A complex of a hydrogen interstitial and boron-site carbon (Hᵢ–C_B) in c-BN (charge -2, C1 but nearly Cs symmetry, local vibrational mode: the highest of 3, mainly a stretch of C-H) was studied in RPBE at r²SCAN's lattice, where its harmonic wavenumber ν̃ equals 3438 cm⁻¹.

InGaZnO4 (R3m) with Si on 4% of the Ga sites (4.9×10²⁰ cm⁻³) (crystal with Ga and Zn in separate layers, periodic array of neutral dopants, at the undoped r2SCAN lattice, no spin-orbit coupling) was studied in TASK on r²SCAN geometries (remark: the same calculation in HSE06 missed its lab check), where its conductivity effective mass along c (pristine host, rigid-band model, same electron density) equals 0.376 m₀ and its conductivity effective mass perpendicular to c (pristine host, rigid-band model, same electron density) equals 0.366 m₀.

Vanadium diffusion by exchange with a vacancy in Al₃Ni₂ [P3̄m1, No. 164] (substitutional on the Al site, paired with V_Al) was studied in PBEsol on r²SCAN geometries (remark: not checked against measurements), where its impurity–vacancy binding energy (positive if attractive) equals 0.18 eV.

Within optB88-vdW on rev-vdW-DF2 geometries, an ordered monolayer of the sulfonic acid C4H10O3S (R-SO3H → RSO3* + H*, R = butyl, H* on a surface anion) on clean rutile SnO₂ (110) surface (4.66 molecules per square nanometre, with 2 in the computational cell) (remark: this kind of calculation missed its lab check; sensitive to the slab's thickness; such changes were mostly too negative; not every molecule is bonded to the surface) is found to have a coating-induced vacuum level shift without band bending of -0.64 eV.

An H atom (of a hydroxyl; nearest O at 1.000 and 1.53 Å; its O has Ga at 1.90 Å (which has 5 O), Ga at 2.04 Å (6 O)) at interstitial H (charge -1; as a hydroxyl; nearest metals Ga at 2.4 Å, Ga at 2.4 Å, Ga at 2.6 Å, Ga at 2.6 Å and Ga at 2.6 Å) in amorphous Ga₂O₃ was studied in DFT (r2SCAN) (remark: such values missed their lab check, which had only other elements; a learned potential made the glass; metals trap two of the electrons; includes a lasting rearrangement of the glass), where its ²H quadrupole coupling constant C_Q equals 0.180 MHz and its asymmetry parameter of the nuclear quadrupole interaction equals 0.03.

Within optB86b-vdW, AbbA/AcB-stacked HfSSe over GaSe (Se, Hf and S planes from the bottom up) (sites labeled bottom to top, uppercase for anions and lowercase for cations, strained to the same lattice parameter) (remark: not checked against measurements; sensitive to the choice of valence shells) is found to have an E_rel (reference stacking: AbbA BaC) of 62.17 meV per unit cell and a vertical distance between the nearest atomic planes of adjacent layers of 3.742 Å.

A surface Si atom (bonded to 3 Ge, and to F of the adsorbate; 0.4 Å below the adsorbate-free surface's top heavy atom) beside reacted F2 (split into 2 × F (on Si)) on bare Si0.5Ge0.5(100), with buckled dimers (p(2×2)) (coverage 0.82 per nm²) was studied in PBEsol ΔSCF on r²SCAN+rVV10 geometries (remark: one random arrangement of the alloy; other products may be lower), where its Si 2p3/2 BE (vs. E_vac of the adsorbate-free surface, one-point calibration to experiment) equals 105.06 eV and its Si 2p3/2 relative binding energy (substrate line set to zero) equals 0.77 eV.

Within RPBE//rev-vdW-DF2, the reaction Ir(acac)(CO)2* → Ir(acac)(CO)* + CO* on Ir(111) precovered with 23.0 B per nm² (1.61 nm² cell, acac: acetylacetonate) (remark: the layer has a lower arrangement that the search missed; the barrier may be far too high, as the path may not begin at the reactant's lowest pose; the surface itself rearranges; the search may have missed a lower arrangement of the layer; it binds differently on the clean surface) is found to have a ΔΔE_TS (covered − clean, each vs. gas phase) of -0.11 eV.

Within r²SCAN+rVV10, a gain peak (mostly the Mo-O stretch of O bonded to Mo) in the infrared difference spectrum (after less before, reacting groups only, field normal to the surface, 20 cm-1 line width) of the step O-H* + MoO2Cl2 → O-MoO2Cl* + HCl on hydroxylated (001) surface of monoclinic ZrO₂ with 7.5 bridging OH groups per nm² (lateral cell size 1.1 nm²) (remark: such values missed their lab check in r2SCAN+rVV10; the product may have lower forms) is found to have a band position (harmonic approximation) of 996 cm⁻¹.

Within LC-ωPBE-D3(BJ)/SMD//B3LYP-D4, the aqueous cleavage of the Al-O bond of AlF2(H2O)-OAl(OH)2(H2O) (a cluster model of Al2O3) by HCl (3 further explicit waters, etchant at 1 mol/L, its parts already together, a path on which the metal first binds the new group) (remark: this method missed its lab check; the change with temperature is unreliable; the metal has fewer neighbors than in many solids, so may react far more easily than its film; the metal may hold too few waters; ωB97M-V's barriers on metals are below measured ones; forms with a further bridge, which can be much lower, were left out) is found to have a common logarithm of the transition-state theory (TST) rate per bond per second with 1 molar pre-associated etchant at 80 °C of 4.2.

Within DFT (r2SCAN), an O atom (bonded to 2 In and 1 Ga; 3.52 Å from the defect) at interstitial H (charge -1; as a hydroxyl; nearest metals Zn at 2.3 Å, In at 2.4 Å, In at 2.5 Å, In at 3.0 Å and In at 3.2 Å) in amorphous multicomponent oxide with In, Ga and Zn cations in a mole ratio of 3:1:1 (remark: not checked against measurements; a learned potential made the glass; it may ionize in a larger cell; metals trap two of the electrons, and in HSE06 such forms are almost never as stable as charge +1; without the cell's charged background, about 0.2 eV higher per unit of positive charge; with the core hole its sign may differ) is found to have an O 1s binding energy shift without final-state effects, relative to the O average in the defect-free film of -0.48 eV and a ΔE_B(O 1s, initial state) with respect to the same site in the defect-free cell of -0.37 eV.

Nitrogen-site sulfur (SN) in GaN (charge +1, C3v symmetry, local vibrational mode: the highest of 2, in a phonon gap) was studied in DFT (r2SCAN) (remark: its lab check passed, but had no case like this), where its harmonic wavenumber ν̃ equals 405 cm⁻¹ and its ω_harm (³²S → ³⁴S at the defect S atom) equals 396 cm⁻¹.

the splitting of SiFN(CH₃)₂* into N(CH₃)₂* and SiF* on the silicon-terminated (021) face of ZrSi₂ (c the shortest axis, b the longest) was studied in rev-vdW-DF2, where its transition-state N–Si bond length for the bond being broken equals 2.49 Å, its modulus of the imaginary harmonic frequency of the transition structure on a rigid slab equals 125 cm⁻¹, its net Bader charge of the adsorbate at the transition state equals -0.87 e and its zero-point energy contribution to the forward activation barrier equals -0.04 eV.

Aluminum-site gallium (GaAl) in ordered AlSb₀.₇₅As₀.₂₅ [P4̄3m, No. 215] (ordered alloy) was studied in r²SCAN+rVV10 with HSE06 band edges, where its sole stable charge state equals 0.00 e.

The band of the bend of OH bonded to three La (the lower in wavenumber of 2 such; 5 modes per cell) at the reacting site after the step O-H* + MoO2Cl2 → O-MoO2Cl* + HCl on hydroxylated hexagonal La2O3(0001), with 10.0 OH per nm² (1.2 nm² cell) was studied in rev-vdW-DF2 (remark: not checked against measurements; one of several forms of this termination; the product may have lower forms), where its IR intensity per cell with the field normal to the surface equals 8.4 km/mol.

A tantalum interstitial (Taᵢ) in 4H-SiC (4H polytype, charge +2, spin 1/2, about Cs symmetry, nucleus: C with 4 Si at 1.77 to 1.90 Å, 4.09 Å from the atom with the most spin, mean of 2 alike) was studied in r²SCAN on HSE06 geometries (remark: in a test radical the isotropic part was over 25% off the all-electron value), where its ¹³C Fermi contact term a equals 11.8 MHz and its anisotropic ¹³C HFC A_aniso (A∥ = A_iso + 2A_aniso) equals 1.43 MHz.

Within ωB97X-D3(BJ), gaseous SiCl3OC(CH3)(O) is found to have a μ of 2.56 D.

MoF₆* → MoF₅* + F* on Mo(321) precovered with 10.8 O/nm² (simulation cell of 1.11 nm² in the surface plane) was studied in harmonic transition-state theory on RPBE//rev-vdW-DF2 (remark: the layer rearranges into a higher form than its reference, and a lower one may exist; it may split as it lands; may be too fast, as any rise to the separated fragments isn't counted; further bonds break past the saddle), where its log10 of the rate constant of the forward reaction in s⁻¹ at 200 °C equals 9.1, its log10 of the rate constant of the forward reaction in s⁻¹ at 300 °C equals 9.6 and its log10 of the rate constant of the forward reaction in s⁻¹ at 400 °C equals 10.0.

A complex of an oxygen vacancy and germanium-site silicon (VO–SiGe) in rutile GeO₂ (charge +1, spin 1/2, about C2v symmetry, nucleus: O with 3 Ge at 1.87 to 1.93 Å, 1.87 Å from the atom with the most spin) was studied in r²SCAN on HSE06 geometries (remark: this charge is never the stable one; in a test radical the isotropic part was over 25% off the all-electron value), where its isotropic ¹⁷O hyperfine constant A_iso equals -160 MHz and its anisotropic ¹⁷O hyperfine coupling constant b (A∥ = a + 2b) equals -15.9 MHz.

An In atom (bonded to 6 O; 3.77 Å from the defect) at an O vacancy holding one H (charge -1; as H on metal; the missing O was bonded to 3 In and 1 Ga; nearest metals In at 2.2 Å, In at 2.6 Å, Ga at 2.7 Å, In at 2.8 Å and In at 3.3 Å) in amorphous multicomponent oxide with In, Ga and Zn cations in a mole ratio of 5:1:6 was studied in DFT (r2SCAN) (remark: such values missed their lab check, which had only other elements; a learned potential made the glass; it may ionize in a larger cell; metals trap two of the electrons, and in HSE06 such forms are almost never as stable as charge +1), where its ¹¹⁵In NMR quadrupolar coupling parameter C_Q equals 206 MHz and its asymmetry parameter of the nuclear quadrupole interaction equals 0.45.

Within HSE06 on r²SCAN geometries, Te on P's site at the Ga core of the Lomer edge dislocation in GaP [F-43m] (Burgers vector 1/2⟨110⟩, line along ⟨110⟩, glide plane (001), core structure: 5/7 ring, one defect per 15.4 Å of line) (remark: not checked against measurements; the crystal between the cell's cores is strongly sheared) is found to have a stable q (core site, E_F − E_V = E_g/2) of 1 e and a most stable charge state in the bulk with the Fermi level at mid-gap of 1 e.

Within DFT (r2SCAN), an O atom (bonded to 4 In at 2.08 to 2.21 Å) in amorphous multicomponent oxide with In, Ga and Zn cations in a mole ratio of 4:1:1 (defect-free quenched configuration #7) (remark: such values missed their lab check; a learned potential made the glass) is found to have a nuclear quadrupole coupling constant C_Q of ¹⁷O of -1.97 MHz and an asymmetry parameter of the nuclear quadrupole interaction of 0.87.

gaseous S(NMe2)2⁺ (doublet, cation of: bis(dimethylamido)sulfur) was studied in ωB97X-D3(BJ), where its ZPVE equals 4.548 eV.

The ligand transfer Cl* + H(Me2amd) → Me2amd* + HCl (Me2amd = N,N'-dimethylacetamidinate), which hands Me2amd to a top Hf atom (originally bonded to 4 O and 3 Cl) on chlorinated (1̄11)-oriented slab of monoclinic HfO₂ with 9.2 × 10¹⁴ chlorine atoms per cm² (lateral cell area of 1.31 nm²) was studied in HSE06-D3(BJ)//r²SCAN+rVV10 (remark: not checked against measurements; a far lower form of the product probably exists; a surface atom is also pulled from its site; includes the strain of a crowded layer), where its energy of the adsorbed products relative to the separated reactants, before desorption equals 1.73 eV.

Within r²SCAN+rVV10, the etch step (*N)(*O)2SiF + HF(g) → (*O)2SiF2 + *NH (HF breaking the Si-N back bond) on amorphous Si₂N₂O with NH₂, OH and NH surface densities of 1.7, 3.4 and 3.4 nm⁻², respectively (at the Si initially bonded to F (1.59 Å), O (1.62 Å), O (1.62 Å) and N (1.70 Å), breaking its 1.70 Å bond, 1.18 nm² cell) (remark: not checked against measurements; one patch of a glass that a learned potential made; one site of one small amorphous model; the surface is metastable, as it has a lower form) is found to have an E_ads of the reactant (negative if bound) of -0.83 eV.

Within rev-vdW-DF2//r²SCAN+rVV10, initially bare Ag(111), after adsorbing 13.9 N per nm² (0.86 nm² cell) (remark: a rebuilt layer, which a real surface needn't reach; r2SCAN+rVV10 missed its lab check on level shifts; the slab may be too thin) is found to have a Φ of 6.08 eV and a change in work function from the unmodified surface of 1.35 eV.

Within ωB97M-V//ωB97X-D3(BJ), gaseous TiPh(OMe)3 (name: trimethoxo(phenyl)titanium) is found to have a Ti 3d character of the excess-electron orbital in the relaxed anion of 80 %, a C 2p character of the excess-electron orbital in the relaxed anion of 7 %, an O 2p character of the excess-electron orbital in the relaxed anion of 5 %, a fraction of the excess-electron orbital not spanned by the occupied free-atom shells at the anion equilibrium geometry of 7 % and an RMS radius of the excess-electron orbital in the relaxed anion of 1.4 Å.

Indium-site beryllium (BeIn) in bixbyite In₂O₃ (charge -1, C1 symmetry, local vibrational mode: the highest of 3 found about its light atoms, mainly a stretch of O-Be) was studied in DFT (r2SCAN) (remark: its lab check passed, but had no case like this), where its ¹⁶O → ¹⁸O isotope shift of the harmonic frequency for an O atom 1.60 Å from the defect Be atom equals -7.8 cm⁻¹.

Within ωB97M-V/SMD//B3LYP-D4, F⁻-induced rupture of the Si–Si bond in the model silicon cluster SiH₂(OH)-SiH₃ in water with NH₄⁺ present (3 extra explicit H2O, [preassociated etchant] = 1 M, associative mechanism) (remark: this method missed its lab check) is found to have an electronic energy ΔE of the product complex referenced to the free reactants of -126.8 kJ/mol.

Within HSE06//r²SCAN+rVV10, the removal of one surface atom as GeI2(g) on Ge(100)-p(2×2) + 6.3 I/nm², adsorbed on the bare buckled-dimer surface (lateral cell area of 1.28 nm²) (remark: not checked against measurements; an upper bound) is found to have a removal energy at the easiest site found, with any ligands taken from the surface of 2.76 eV.

Within r²SCAN+rVV10, a rearranged form of α-cristobalite SiO2(101) with NH2, after adsorbing 2.5 HF per nm² (1.63 nm² cell) (remark: the surface is metastable, as it has a lower form) is found to have an average Bader charge, before surface modification, on surface Si atoms that receive 1 added F of 3.33 e, an average Bader charge on surface Si atoms with 1 added F, after surface modification of 3.37 e, a mean d(Si–O) of intact back bonds, pre-modification, surface Si receiving 1 added F of 1.623 Å and a mean interatomic distance along intact Si–O back bonds in the modified surface, for surface Si binding 1 added F of 1.607 Å.

Within ωB97X-D3(BJ), the saddle point for the gas-phase Si(OCH₃)₂(OH)₂ + H₂O → Si(OCH₃)(OH)₃ + CH₃OH protonolysis reaction (singlet PES) is found to have an interatomic distance R(Si-O) of the cleaving bond of 1.82 Å, an order of the breaking silicon-oxygen bond from Mayer analysis of 0.71, an interatomic distance R(H-O) of the cleaving bond of 1.31 Å, an order of the breaking hydrogen-oxygen bond from Mayer analysis of 0.38, a Si-O distance (forming bond) of 1.90 Å and a forming-bond Si-O Mayer BO of 0.81.